Computed values

* Ta2Nb4As3P3 (C2), Si substituting for P (next to 3 Nb and 3 Ta), 1 in 9: r²SCAN+D3(BJ)-ATM calculated gap between filled and empty levels 0.000 eV
* Ga6Ir4Y (I-42m, no. 121), (001) surface, film thickness 9.2 Å: DFT-r2SCAN work function 4.71 eV
* O2RbSc, thin (110)-oriented layer, approximately 10 Å thick, indexed in the ordered unit cell, with Na on the outermost Rb sites: HISS electron affinity 1.50 eV
* MoPd3Pt3, thin (0001)-oriented layer, approximately 9 Å thick, indexed in the ordered unit cell, with Au on the outermost Pd sites: DFT-r2SCAN density of states within about 0.2 eV of the Fermi level 0.794 states/eV per atom